Calculated properties

PBEsol on HSE06 geometries predicts that interstitial C (charge 0; spin moment 2 μB; 6.4 Å into the 4H-SiC from the interface; nearest its centre are C at 0.0 Å, C at 1.4 Å and Si at 1.8 Å) in a stack of SiO2 on 4H-SiC(11-20) (remark: atoms' shifts narrowly missed their lab check; one small model of the interface) has a defect-induced initial-state C 1s CLS of a single atom at 1.4 Å from the centre of the defect of -0.30 eV, a defect-induced initial-state Si 2p binding-energy shift for one atom 1.8 Å from the defect center (lower-valued of 2 site types at that distance) of -0.30 eV, an initial-state ΔBE(Si 2p) due to the defect (single atom, higher ΔBE of 2 site types 1.8 Å from defect center) of -0.24 eV, a defect-induced initial-state Si 2p binding-energy shift averaged over 2 atoms 2.6 Å from the defect center of -0.27 eV, a defect-induced initial-state C 1s binding-energy shift averaged over 4 atoms 2.8 Å from the defect center of -0.08 eV and a defect-induced initial-state Si 2p CLS of a single atom at 3.0 Å from the centre of the defect of 0.04 eV.